Computed values

When K3Nd2HoO6 in C2/m is calculated with r²SCAN, the electron band mass is 0.72 m_e.

When Rb₂NiVS₄ in Fddd is calculated with r2SCAN+rVV10, the electron band mass is 8.60 m_e.

When K₃PdSc₂O₆ in C2/m is calculated with r²SCAN, the electron band mass is 22.00 m_e.

We ran r²SCAN on Ag2HP3O9 in P-1 and found that its electron band mass is 0.65 m_e.

When Ca₂Mn₂O₂SeS in Cm is calculated with r²SCAN, the electron band mass is 0.88 m_e.

We ran r²SCAN on Ca₃EuCl₄F₄ in P4mm and found that its electron band mass is 0.80 m_e.

When C₁₄H₂₈N₂O₁₂Zn in P-1 is calculated with r2SCAN+rVV10, the electron band mass is 23.00 m_e.

We ran r2SCAN+rVV10 on UTe₂Br₂ in C2/m and found that its electron band mass is 0.85 m_e.

We ran r2SCAN+rVV10 on Sr₂Sb₂S₅ in P2₁/c and found that its electron band mass is 0.54 m_e.

When DyPtF7 in P21/c is calculated with r²SCAN, the electron band mass is 5.70 m_e.

When Ag2CdSnTe4 in I-42m is calculated with r2SCAN+rVV10, the electron band mass is 0.05 m_e.

We ran r²SCAN on ZnAl2Se3S in P1 and found that its electron band mass is 0.26 m_e.